Simulation summary

PBEsol ΔSCF on r²SCAN+rVV10 geometries gives a surface Ti atom (bonded to 2 N, and to 3 O of the adsorbate; 1.4 Å above the adsorbate-free surface's top heavy atom) beside reacted O3 (split into HO2 (with H from the slab, on Ti) and O (on Ti)) on (111)-oriented TiN with one NH on every N site of the next growth layer (surface concentration Γ = 1.08 nm⁻²) (remark: its lab check passed, but had no case like this; an idealized termination; its calibration, in a metal, may not carry over; other products may be lower) a Ti 2p3/2 binding energy (referenced to the Fermi level, calibrated to one measured line) of 455.11 eV.

r²SCAN+rVV10 predicts that the reaction Ge-Se + H2 → Ge-H + H-Se of one molecule with one Ge-Se bond in GeSe (amorphous) (at the saddle point, site: 2.4 Å Ge–Se bond selected for low product energy, Ge coordinated by 4 Se, leaving Se by 2 Ge, angle to the bond 94°) (remark: a learned potential made the glass) has a Bader effective charge of the Ge being attacked of 1.03 e, a Bader charge of the leaving selenium of -0.42 e, a Bader charge of the molecule's attacking hydrogen of -0.28 e and a net atomic charge of the transferred H from Bader analysis of 0.16 e.

transition-state theory on RPBE gives an isolated Sn adatom on Fe(100) (remark: the same calculation in r2SCAN+rVV10 missed its lab check on barriers) a rate constant k_hop(25 °C) per path, easiest direction of 15 s⁻¹, a rate constant k_hop(100 °C) per path, easiest direction of 2700 s⁻¹, a rate constant k_hop(250 °C) per path, easiest direction of 1e+06 s⁻¹ and a rate constant k_hop(400 °C) per path, easiest direction of 2.7e+07 s⁻¹.

r²SCAN+rVV10 predicts that the band of the symmetric Co-O stretch of O bonded to two Co and Mo (one mode per cell) at the reacting site after the step MoO2Cl2 → MoO2Cl* + Cl* on Co(0001) (clean) (cell area 0.8 nm²) (remark: the product may have lower forms) has an average length of the stretching bonds of 2.058 Å, a Cartesian harmonic force constant k coupling the two atoms along their bond of 2.8 eV/Å² and a band composition (share of the assigned motion) of 68 %.

ωB97M-V/SMD//B3LYP-D4 gives the scission of the Si–O bond of Si(C6H5)(OH)2-OSiH3, a cluster model of a low-κ film or a silane monolayer, by HF together with H3O⁺ in water (explicit solvation by 3 extra waters, 1 molar etchant in preassociated form, associative channel) (remark: this method missed its lab check) a Gibbs energy of the third reaction intermediate (adduct) minus the summed Gibbs energies of the individual reactants at 25 °C of 33.9 kJ mol⁻¹ and a relative free energy of the product complex (PC) at 25 °C, with the sum of the isolated reactants set to zero of 3.7 kJ mol⁻¹.

ωB97X-D3(BJ) gives the reactant complex (RC) of the protolysis RhCl3(g) + HBr(g) → RhBrCl2(g) + HCl(g) (spin singlet) a Σq_Hirshfeld (atoms of reactant 1) of -0.21 e.

ωB97X-D3(BJ) gives the transition state of the gas-phase protolysis SiH2(N(CH3)2)(OCH3) + CH3OH → SiH(N(CH3)2)(OCH3)2 + H2 (singlet path) a r_Si–H (breaking bond) of 1.79 Å, a Mayer bond order of the breaking Si–H bond of 0.48, a r_H–O (breaking bond) of 1.14 Å, a Mayer bond order of the breaking H–O bond of 0.51, a d(Si–O) of the forming bond of 1.85 Å and a Mayer bond order of the forming Si-O bond of 0.64.

r²SCAN on r²SCAN+rVV10 geometries gives a Cl atom (bonded to Al of the surface; accepting an H bond from N) of reacted SiH2Cl2 (split into ClFH2Si (with F from the slab, with no bond to the surface) and Cl (on Al)) on AlN(10-10), with one F on each top Al and one H on each top N (surface concentration Γ = 1.08 nm⁻²) (remark: other products may be lower) a Cl Bader charge (ground state) of -0.80 e, a net Bader charge of the core-ionized chlorine atom, core-hole charge included of 0.02 e and a gain in QTAIM electron population of the adsorbate due to the core hole (exaggerates the charge transfer) of 0.16.

rev-vdW-DF2 predicts that the band of the O-H stretch of weakly hydrogen-bonded OH bonded to Ga (the higher in wavenumber of 2 such; one mode per cell) on GaN(0001) with 0.75 ML OH and 0.25 ML H2O on the top-layer Ga atoms (cell area 1.0 nm²) (remark: the slab has an unscreened polarization field) has a harmonic frequency ω of 3653 cm^-1.

r2SCAN gives He migration by the interstitial mechanism in TiSi2 (Cmcm) (at the highest saddle for diffusion in three dimensions, He next to 4 Si and 1 Ti) a minimum He-Si distance of 1.93 Å, a minimum He-Ti distance of 1.99 Å, a separation of the helium atom from the closest ideal He-neighboring silicon lattice site of 1.43 Å and a He jump distance of 2.84 Å.

DD-PBE0 on HSE06 geometries predicts that a defect pair of Nb substituting for Zr and Cl substituting for O in monoclinic zirconium oxide (P2_1/c) (+1 charge state, spin-1/2, at the O site with 3 Zr neighbors at an average distance of 2.09 Å, near-C1 symmetry) has a net unpaired spin on all chlorine atoms combined of 0.02 electrons, a net unpaired spin on all niobium atoms combined of 0.73 electrons, a net unpaired spin on all oxygen atoms combined of 0.20 electrons and a net unpaired spin on all zirconium atoms combined of 0.05 electrons.

ωB97X-D3(BJ) predicts that the product complex of the gas-phase ligand exchange Pt(CH3)3Cp + Al(CH3)3 → Pt(CH3)4 + Al(CH3)2Cp (spin singlet) has a distance between the Al and C atoms that become bonded in the reaction of 2.06 Å and an Al–C Mayer BO (bond made in the reaction) of 1.07.

RPBE//rev-vdW-DF2 gives the reaction Co(CO)4* → Co(CO)3* + CO* on Al/Co-terminated CoAl(110) precovered with 4.4 H per nm² (0.91 nm² cell) an ETS relative to the gas-phase reactant of -2.26 eV.

LC-ωPBE-D3(BJ)/SMD//B3LYP-D4 gives the aqueous cleavage of the Si-H bond of SiH(GeH3)(OH)-H (a cluster model of SiGe) by water (3 further explicit waters, in pure water, an alternative to the lowest path found, direct path with no adduct) (remark: this method missed its lab check) an overall free-energy barrier ΔG‡ (25 °C, largest climb from the reactants or any earlier minimum) of 108.5 kJ mol⁻¹.

r2SCAN gives Sc diffusing by the vacancy mechanism in vanadium aluminium carbide (P6_3/mmc) (substitutional on the Al site, paired with V_Al) (remark: this method missed its lab check; an upper bound) an activation energy of diffusion at a fixed vacancy concentration of 0.91 eV.

harmonic transition-state theory on r²SCAN+rVV10//rev-vdW-DF2 predicts that the reaction Pt(CH3)2(cod)* → Pt(CH3)2* + cod* on Pt(111) (cod: 1,5-cyclooctadiene) (remark: the same calculation in rev-vdW-DF2 missed its lab check on barriers; it probably has a faster way to split; no saddle, and the path may rise further) has a log₁₀ of the forward rate constant kf (s⁻¹) at 200 °C of 10.5, a log₁₀ of the forward rate constant kf (s⁻¹) at 300 °C of 11.2, a log₁₀ of the forward rate constant kf (s⁻¹) at 400 °C of 11.7, a log₁₀(k_−1/s⁻¹), reverse step, per site with θ = 1 for each reacting adsorbate, T = 300 °C of 3.8 and a log10 of the probability of reaction per surface impingement from the gas at 300 °C of 0.0.

PBE0-D3(BJ)//ωB97X-D3(BJ) predicts that the reactant complex of the gas-phase abstraction Ti(N(CH3)2)2Cl2 + CH3 → Ti(CH3NCH2)(N(CH3)2)Cl2 + CH4 (total electron spin 1/2) (remark: not checked against measurements) has a ΔH(298 K) relative to separated reactants of -6.3 kJ mol⁻¹.

RPBE//r²SCAN+rVV10 gives the reaction O-BEt2* + NH3 → O-BEt(NH2)* + C2H6 (co-reactant's ligand exchange; following O-H* + BEt3 → O-BEt2* + C2H6; the grafted B is bonded to one O of the surface) on α-cristobalite SiO2(101) with 4.9 single silanols per nm² (1.63 nm² cell) (remark: not checked against measurements) a binding energy of the reactant to the surface (negative if bound) of -0.37 eV, a reaction energy after byproduct desorption, relative to the separated reactants of -1.30 eV, a reaction energy from separated reactants to separated products at the most favorable site found of -1.35 eV, an E(adsorbed products before desorption) − E(separated reactants) of -1.05 eV and a gaseous product desorption energy of -0.25 eV.

PBEsol on rescaled r²SCAN geometries predicts that the I interstitial in Al3Ni2 (P-3m1) (lowest-energy site, I referenced to gas-phase I2) (remark: not checked against measurements; the lowest interstitial has a host atom off its site, which may take a high barrier to reach; in the undisturbed crystal it would dissolve less, bind to vacancies much more strongly and perhaps move faster) has an E_sol (no ZPE) of 3.73 eV and a solution energy E_sol with r²SCAN ZPE of 3.76 eV.

PBEsol on HSE06 geometries predicts that a defect pair of interstitial O and interstitial O in ferroelectric orthorhombic hafnium dioxide (charge +1, spin 1/2, about C1 symmetry, nucleus: Hf with 8 O at 1.99 to 2.28 Å, 2.97 Å from the atom with the most spin) (remark: this charge is never the stable one; the electron may be partly the host's own) has a N↑ − N↓ in the atom's Voronoi cell of 0.001 electrons.

vdW-DF2 predicts that SiH2Cl2 adsorbed on the clean Cu(110) surface (molecular adsorption, coverage 0.93 nm⁻²) (remark: at best metastable, as a reacted form is lower in r2SCAN+rVV10) has a minimum H-Cu distance between adsorbate H and surface Cu of 1.71 Å.

ωB97M-V/C-PCM//B3LYP-D4 with no outer waters predicts that the substitution step from [ReO3(OH)(H2O)] + C6H8O7 to [ReO2(C6H6O7)(OH)(H2O)] + H2O in water (ligand, in any protonation state: citrate) (remark: not checked against measurements, and ωB97M-V/SMD's mean absolute error on binding constants is 9.3 log units) has a log K at 25 °C of -1.3.

r²SCAN ΔSCF on r²SCAN+rVV10 geometries gives a C atom (in CH3; bonded to 3 H, and to Al of the surface) of the adsorbed product of the step GaMe3 → GaMe2* + Me* on Al(111) (clean surface) (surface concentration Γ = 0.91 nm⁻²) (remark: its lab check passed, but had no case like this; the product may have lower forms) a C 1s binding energy (referenced to the Fermi level, calibrated to one measured line) of 283.08 eV.

r2SCAN gives a defect pair of W substituting for Hf and La substituting for Zr in hafnium zirconate (Pc) (ordered alloy, lowest-energy configuration for each charge state) (remark: the supercell may bias an open shell's anisotropy; not checked against measurements) a sensitivity of the defect formation energy to biaxial tensile strain in the (001) plane, charge state -1, electron chemical potential at the VBM of -192 meV/% and a strain coefficient of the formation energy for uniaxial stress along [100], tension positive, charge state q = -1, EF = VBM of -27 meV/%.